compound & system & theory & remark & result \\
\hline
zinc-blende AlP & lanthanum substitutional on aluminum & HSE06 & this charge state isn't settled & distance from the La atom to its nearest neighbour, P (charge +2) 2.79 Å; displacement of the La atom from the lattice site (charge +2) 1.01 Å; distance from the La atom to its nearest neighbour, P (charge +1) 2.72 Å; displacement of the La atom from the lattice site (charge +1) 0.79 Å; distance from the La atom to its nearest neighbour, P (charge 0) 2.69 Å; displacement of the La atom from the lattice site (charge 0) 0.72 Å \\
zinc-blende BP & lanthanum substitutional on boron & DD-RSH-CAM & - & distance from the La atom to its nearest neighbour, P (charge +1) 2.50 Å; displacement of the La atom from the lattice site (charge +1) 0.82 Å; distance from the La atom to its nearest neighbour, P (charge 0) 2.56 Å; displacement of the La atom from the lattice site (charge 0) 0.83 Å \\